Computed values

Ni interstitial in a-TiO2, charge state q = +3, lowest-energy site per supercell, averaged over supercells | DFT (r2SCAN) (remark: a learned potential made the glass) | Bader charge of Ni: 1.46 e | net spin moment: 1 μB